Simulation summary

| Crystal | Space group | Functional | Remark | Energy of mixing from Bi2O2S and Sc2O2S in the I4/mmm structure [meV/atom] |
|---|---|---|---|---|
| ScBiO2S | Cmcm | DFT (PBEsol) | doubtful: the cell and its end members may not have kept one structure | 40.82 |